Calculated properties

| crystal | symmetry | system | method | remark | result | measured |
|---|---|---|---|---|---|---|
| Co2Fe3 intermetallic | C2/m | (001) biaxial strain, ε = +2.4% | r2SCAN | - | lattice parameter a 11.97 angstrom; unit-cell edge length b 4.103 angstrom; cell parameter along the c axis 2.435 angstrom; mass density 8.015 g/cm^3; ⟨dNN⟩ 2.435 angstrom; shortest Fe nearest-neighbour distance 2.435 angstrom | - |
| H-phase Ti2AlC | - | - | r2SCAN | - | ρ(300 K) 11.1 uOhm cm | resistivity = 36 μΩ cm (211 MAX phase, 300 K) |
| Mg2ScSn intermetallic | P4/mmm | - | PBEsol | - | DOS within ~0.2 eV of EF 0.375 states/eV per atom; ⟨vF⟩ 6.392 10⁵ m/s; G_VRH 44.83 GPa; Young's modulus (Voigt–Reuss–Hill average) 107.8 GPa; elastic constant C11 109.8 GPa; elastic constant C12 50.66 GPa | - |
| SrCu2Te2 | I4/mmm | -1.2% uniaxial strain along [100] | HSE12s+SOC | without LO-TO splitting | highest optical phonon frequency at Γ 137 cm⁻¹ | - |
| SrLi2GeS2Se2 | C2 | - | HSE06 | - | enthalpy of formation -1.31 eV/atom | - |
| Ag2MgGeS2Te2 | Fmm2 | - | PBEsol | - | bulk modulus K 51 GPa | - |
| TiC | P-6m2 | - | HSE06 | without LO-TO splitting | highest optical phonon frequency at Γ 407 cm⁻¹ | - |
| CuAgB2S4 | I-4 | - | LDA | - | mean atomic volume 14.4 A^3/atom | - |